Ru on W's site beside a vacancy of Se in free-standing monolayer 2H-WSe2 was studied in rev-vdW-DF2 (remark: not checked against measurements), where its formation energy when neutral (from hcp Ru, bcc W and solid Se) equals 3.46 eV.
Within rev-vdW-DF2, S substituting for W in free-standing monolayer 2H-WS2 (remark: not checked against measurements) is found to have a formation energy when neutral (from α-S and bcc W) of 5.91 eV, a neutral defect formation energy (W-rich) of 7.16 eV and a neutral defect formation energy (S-rich) of 3.42 eV.
Re substituting for Mo in free-standing monolayer 2H-MoTe2 was studied in r²SCAN+rVV10 (remark: a lower bound, as the guest's own compounds aren't counted; not checked against measurements), where its Mo-rich formation energy for charge state q = 0, with rhenium supplied from its hcp metal equals 1.50 eV and its Te-rich formation energy for charge state q = 0, with rhenium supplied from its hcp metal equals 0.83 eV.
Within r²SCAN+rVV10, F_ad on free-standing ML 2H-MoS2 (remark: not checked against measurements) is found to have an E_f(q = 0), F2 gas reference of -0.53 eV.
Within hybrid DFT (HSE06), Cr on Se's site in free-standing monolayer 2H-MoSe2 (remark: a hybrid suits the metal reservoir poorly; not checked against measurements) is found to have a formation energy when neutral (from bcc Cr and solid Se) of 3.18 eV.
Within hybrid DFT (HSE06), C_B next to an adsorbed H atom in freestanding single-layer h-BN (remark: a lower bound, as the guest's own compounds aren't counted; not checked against measurements) is found to have a neutral-defect formation energy (boron-rich, C from graphite, H from gaseous H2) of 3.12 eV and a neutral-defect formation energy (nitrogen-rich, C from graphite, H from gaseous H2) of 0.45 eV.